gas-phase dissociative electron attachment e⁻ + GeCl3(SMe) → GeCl3⁻ + SMe by CCSD(T)//ωB97X-D3(BJ) (remark: not checked against measurements) => thermochemical threshold energy at 0 K -0.71 eV
Fe(NO)$_2$⁻ + CO channel of dissociative attachment to Fe(CO)(NO)$_2$ in the gas phase by PBE0-D3(BJ)//ωB97X-D3(BJ) (remark: not checked against measurements) => thermochemical threshold energy at 0 K -0.44 eV
gas-phase dissociative ionization e⁻ + Pt(CO)3(SMe2) → Pt(CO)3 + Me2S⁺ + 2 e⁻ by r2SCAN-D4//ωB97X-D3(BJ) (remark: not checked against measurements) => thermochemical threshold energy at 0 K 8.97 eV
gas-phase ion-pair formation e⁻ + SbH2(NEt2) → SbH2⁻ + NEt2⁺ (rearranged) + e⁻ by r2SCAN-D4//ωB97X-D3(BJ) (remark: not checked against measurements) => thermochemical threshold energy at 0 K 5.72 eV